Q: What does HSE06 give for rhombohedral BiCl6KTl2 in R3?
A: The calculated direct band gap is 4.48 eV, the calculated Eg^SOC is 3.71 eV and the calculated lowest direct energy gap with spin–orbit effects is 3.72 eV.